DFT results

Calculations on BaCo2(AsO4)2 (space group R-3) with r2SCAN+U yield a vibrational Helmholtz free energy at 50 K of 68 meV/atom, a vibrational Helmholtz free energy at 100 K of 66 meV/atom, a vibrational Helmholtz free energy at 200 K of 56 meV/atom, a vibrational Helmholtz free energy at 298 K of 38 meV/atom, a vibrational Helmholtz free energy at 600 K of -53 meV/atom and a vibrational Helmholtz free energy at 1000 K of -228 meV/atom.